Computed values

r2SCAN shifted to the HSE06 gap predicts that KPtO2 [Cmcm] has a refractive index at 589 nm of 1.76. r2SCAN+SOC predicts that GaNi<sub>4</sub>Mn [C2/m, no. 12] has a magnetic anisotropy constant K of 0.37 MJ/m³ and a magnetic anisotropy energy (MAE) of 0.16 meV per magnetic atom. r2SCAN+U predicts that MoNaO<sub>2</sub> [P2/c, no. 13] has an average volume per atom of 11.7 A^3/atom. r2SCAN gives ZrFeGe2 [P4/nmm] a T<sub>N</sub> of 672 K and a spin wave (SW) bandwidth W<sub>SW</sub> of 693 meV. r2SCAN with HSE06 band edges gives the point defect Ru<sub>i</sub> in m-zirconia (Δμ at the growth limit of lowest defect ΔH<sub>f</sub>) (remark: further charges may be stable) a formation energy at the VBM for charge state +1 of 1.04 eV. r2SCAN+rVV10 gives Ba<sub>5</sub>Sb<sub>3</sub> [P6<sub>3</sub>/mcm, no. 193] a calculated VBM–CBM gap of 0.45 eV. r2SCAN+SOC gives MnPt5Au2 [I4/mmm] a Mn orbital moment for magnetization along the c axis of 0.029 μB, an Au orbital moment for magnetization along the c axis of 0.007 μB, a Mn orbital moment for magnetization along the a axis of 0.031 μB and an Au orbital moment for magnetization along the a axis of 0.009 μB. r2SCAN predicts that OsAlLi<sub>4</sub>O<sub>6</sub> [C2, no. 5] has a V<sub>zz</sub>(Al) of 0.106 ×10²¹ V/m², a η of the EFG at Al of 0.80, a highest-frequency Al NQR line of 0.102 MHz, a V<sub>zz</sub>(Os) of 6.08 ×10²¹ V/m² and a η of the EFG at Os of 0.30. HSE06+SOC gives positive charge carriers (holes) in Zn<sub>5</sub>SeS<sub>4</sub> [P3m1, no. 156] a maximum S²σ/τ at room temperature for abs(S) ≥ 100 μV/K of 1.6 ×10¹⁰ W/(m K² s) and a maximum S²σ/τ at 600 K for abs(S) ≥ 100 μV/K of 6.5 ×10¹⁰ W/(m K² s). r2SCAN+rVV10 with HSE06 band edges gives Pa-3 PtAs2(110) on Fd-3m Mg2GeO4(110) a ΔE<sub>v</sub> (PtAs<sub>2</sub> relative to Mg<sub>2</sub>GeO<sub>4</sub>) of 3.06 eV and a ΔE<sub>c</sub> (PtAs<sub>2</sub> relative to Mg<sub>2</sub>GeO<sub>4</sub>) of -1.55 eV. r2SCAN+rVV10 with HSE06 band edges gives the point defect As<sub>S</sub> in Nb<sub>2</sub>S<sub>9</sub> [P-1, no. 2] (Wyckoff 2i, x = 0.01, y = 0.58, z = 0.79, growth conditions giving the defect its lowest formation energy) (remark: further charges may be stable) a formation energy at the VBM for charge state +1 of 0.97 eV. r2SCAN predicts that AgBa<sub>6</sub>P [P-31c, no. 163] has a barium 5d density of states at the Fermi energy per eV per barium atom of 0.63, a silver 4d density of states at the Fermi energy per eV per silver atom of 0.027 and a phosphorus 3p density of states at the Fermi energy per eV per phosphorus atom of 0.17. r2SCAN+SOC gives Co<sub>3</sub>Ti<sub>2</sub>Y [P4/mmm, no. 123] an Y orbital moment for magnetization along the c axis of -0.007 μB, a Ti orbital moment for magnetization along the c axis of -0.012 μB, an Y orbital moment for magnetization along the a axis of -0.005 μB and a Ti orbital moment for magnetization along the a axis of -0.015 μB. r2SCAN+rVV10 with HSE06 band edges predicts that the point defect O<sub>i</sub> in PdGeO<sub>4</sub> [C2/m, no. 12] has a trap level E<sub>t</sub> − E<sub>v</sub> (+2/+1) of 0.47 eV. r2SCAN predicts that the 189Os Mössbauer spectrum of OsTc<sub>4</sub>Ta<sub>5</sub> [P4/mmm, no. 123] has a quadrupole coupling eQV_zz at the Os site of -11.09 mm/s, a V<sub>zz</sub>(Os) of -15.6 ×10²¹ V/m² and a η of the EFG at Os of 0.00. r2SCAN+SOC gives Pt<sub>3</sub>Ni<sub>2</sub>Mn<sub>3</sub> [Immm, no. 71] a magnetic anisotropy constant K of 0.89 MJ/m³ and a magnetic anisotropy energy (MAE) of 0.20 meV per magnetic atom.